{"compound": "Co2NiPd", "space_group": "P21/m", "method": "PBEsol", "enthalpy of formation [eV atom⁻¹]": 0.07}
{"compound": "trigonal ScCsSe2O8", "space_group": "No. 164", "method": "HSE06+BSE", "lowest direct exciton binding energy [eV]": 2.000, "refractive index at 589 nm including excitonic effects": 1.728}